Simulation summary

HfGeTe4 [Cmc21], +1.5% biaxial strain in the (010) plane, other dimensions held by rev-vdW-DF2 -> energy relative to the unstrained structure 3.787 meV per atom, mean biaxial stress (tension positive) 1.296 GPa
3R-MoS2 [R3m], +2.4% uniaxial strain along [11-20] by PBE+D3(BJ) -> average lateral strain -0.554 %
FeSi₂ [Fmmm] by GGA-PBE -> magnetization M 0.00 Bohr magnetons per atom
scheelite SrWO4 [I41/a], at 5 GPa by GGA-PBEsol -> V/N 13.6 Å³ per atom